{"formula": "TiPdPb", "sg": "F4̄3m", "xc": "PBEsol", "energy of formation [eV/atom]": -0.33}
{"formula": "TiOs2Pb", "sg": "Fm-3m", "xc": "HSE06", "energy of formation [eV/atom]": 0.01}